First-principles data

## CdZn<sub>3</sub>S<sub>2</sub>Se<sub>2</sub> [Cmm2]
r2SCAN results
min. optical phonon freq. at Γ (imag. as negative): 61.53 cm^-1
mean electronic dielectric constant ε<sub>∞</sub>: 5.960
isotropically averaged refractive index n(λ → ∞): 2.441